DFT results

diamond cubic silicon in Fd$\bar{3}$m, cubic, C–Au defect pair (C$_{Si}$–Au$_{Si}$), charge 0, spin 1/2, about Cs symmetry, nucleus: Si with 4 Si at 2.35 to 2.38 Å, 7.63 Å from the atom with the most spin, mean of 2 alike by PBEsol on HSE06 geometries → net spin within the atom's Voronoi cell 0.017 electrons
4H-SiC in P63mc, Cu on Si's site, 4H polytype, charge +1, spin 1, on the hexagonal site of Si, about C1 symmetry, nucleus: Si with 4 C at 1.87 to 1.89 Å, 1.87 Å from the atom with the most spin by HSE06 → net spin within the atom's Voronoi cell 0.008 electrons, spin-up minus spin-down s occupation in the atom's PAW sphere -0.002 electrons, l = 1 component of the spin population in the atom's PAW sphere -0.004 electrons, N$_d$↑ − N$_d$↓ in the atom's PAW sphere 0.007 electrons